DFT results

Formula & Space group & Case & Method & Remark & Result \\
\hline
SrYAgTe2Se & Cmcm & - & r2SCAN+rVV10 & - & mean on site force constant (Ag) 60 N/m; mean on site force constant (Sr) 48 N/m; mean on site force constant (Y) 91 N/m; mean on site force constant (Te) 85 N/m; mean on site force constant (Se) 93 N/m \\
CsH$_{3}$Li$_{2}$O$_{3}$ & P2$_{1}$/m, no. 11 & - & r²SCAN & - & rms displacement at 298 K (O, a) 0.148 Å; rms displacement at 298 K (O, b) 0.120 Å; rms displacement at 298 K (O, c) 0.141 Å; rms displacement at 298 K (H, a) 0.181 Å; rms displacement at 298 K (H, b) 0.199 Å; rms displacement at 298 K (H, c) 0.175 Å \\
SrZnOS & P63mc & - & r²SCAN & - & highest polar longitudinal frequency 617 cm-1 \\
Al$_{3}$ClNa$_{4}$O$_{12}$Si$_{3}$ & P$\bar{4}$3n, no. 218 & - & r²SCAN & - & largest longitudinal e 0.28 C/m²; largest longitudinal d 3.9 pC/N; largest shear d 6.8 pC/N; size of hydrostatic d 0.0 pC/N; largest longitudinal g 89.4 mV m/N; largest thickness coupling k2 1.7 % \\
NiP$_{4}$Si$_{3}$ & I$\bar{4}$2m, no. 121 & - & r2SCAN + SOC & The undoped crystal's own electrons and holes change the coefficient by 10 μV/K or more up to 10¹⁹ per cm³ at 600 K and up to 10²⁰ at 900 K, and the second set's often at heavier doping and lower temperature too. Those values hang on the gap, and on giving electrons and holes the same relaxation time. r2SCAN usually makes a gap too narrow. HSE06 gives these bands a gap of 0.90 eV & undoped conductivity over relaxation time (a, 300 K) 0.00097 ×10¹⁸ per Ω m s; undoped conductivity over relaxation time (a, 600 K) 0.19 ×10¹⁸ per Ω m s; undoped conductivity over relaxation time (a, 900 K) 1.6 ×10¹⁸ per Ω m s; undoped conductivity over relaxation time (c, 300 K) 0.00062 ×10¹⁸ per Ω m s; undoped conductivity over relaxation time (c, 600 K) 0.13 ×10¹⁸ per Ω m s; undoped conductivity over relaxation time (c, 900 K) 1.0 ×10¹⁸ per Ω m s \\
NTa & I4$_{1}$md, no. 109 & at 600 K & r²SCAN & - & cubic forces at classical thermal displacements percent of harmonic 12; four phonon percent of heat carrying phonons scattering 35; tunnelling percent of conductivity 0.00 \\
GeP & R$\bar{3}$m, no. 166 & at 300 K & r2SCAN+rVV10 & - & median free path (heat carriers) 160 nm; median speed (heat carriers) 2.8 km/s; median lifetime (heat carriers) 52 ps \\
MnSSeZn & R3m, no. 160 & at 300 K & r²SCAN & - & lattice thermal conductivity 14 W/(m K); isotopically pure lattice thermal conductivity 14 W/(m K); lattice thermal conductivity in 100 nm grains 6.4 W/(m K); lattice thermal diffusivity 7.9 mm²/s; isochoric heat capacity 1.74 MJ/(m³ K); heat capacity weighted anharmonic linewidth percent of frequency 1.5 \\
F$_{6}$NiTi & R$\bar{3}$, no. 148 & at 300 K & r2SCAN+U & - & cubic forces at classical thermal displacements percent of harmonic 19; four phonon percent of heat carrying phonons scattering 14; tunnelling percent of conductivity 6 \\
Tl3NbS4 & I-43m & - & r2SCAN+rVV10 & - & nearest neighbours (Nb–S) 2.28 Å; nearest neighbours (Tl–S) 3.12 Å \\
GeO$_{5}$Sn$_{3}$ & P2$_{1}$, no. 4 & - & r²SCAN & - & refractive indices for light polarised (at θ = 35° from z and φ = 180° from x) 2.308; refractive indices for light polarised (along b) 2.343; refractive indices for light polarised (at θ = 55° from z and φ = 0° from x) 2.385 \\
PON & I212121 & - & r²SCAN & - & elastic constant (C11) 135 GPa; elastic constant (C12) -33.5 GPa; elastic constant (C13) 52.3 GPa; elastic constant (C22) 145 GPa; elastic constant (C23) 39.7 GPa; elastic constant (C33) 162 GPa \\
K3SbS4 & Cmc21 & holes & r2SCAN + SOC & - & Seebeck coefficient at 300 K (doping 1e+18 per cm³) 626 μV/K; Seebeck coefficient at 300 K (doping 1e+19 per cm³) 430 μV/K; Seebeck coefficient at 300 K (doping 1e+20 per cm³) 246 μV/K; Seebeck coefficient at 300 K (doping 1e+21 per cm³) 101 μV/K \\
GaInRh$_{4}$Sc$_{2}$ & P4/mmm, no. 123 & - & r²SCAN & - & phonon energy below which half of the resistivity at 77 K lies 16 meV \\
BaGd$_{2}$O$_{5}$Pt & P4/mbm, no. 127 & - & r²SCAN & - & vibrational free energy (50 K) 50 meV/atom; vibrational free energy (100 K) 47 meV/atom; vibrational free energy (200 K) 32 meV/atom; vibrational free energy (298 K) 9 meV/atom; vibrational free energy (600 K) -102 meV/atom; vibrational free energy (1000 K) -307 meV/atom \\
In$_{2}$S$_{3}$ & I4$_{1}$/amd, no. 141 & - & r2SCAN + SOC & - & undoped carriers of each sign (900 K) 1.4e+16 per cm³ \\